Calculations on a free-standing (111) film of 5 cation layers cut from monoclinic (P21/c) ZrO2 (at -3% biaxial strain, bare) with r2SCAN+rVV10 (remark: not checked against measurements) yield a surface stress component parallel to the 7.11 Å lattice vector (positive = tensile) of 7.87 N/m and an in-plane surface stress normal to the 7.11 Å lattice vector (positive = tensile) of 3.68 N/m.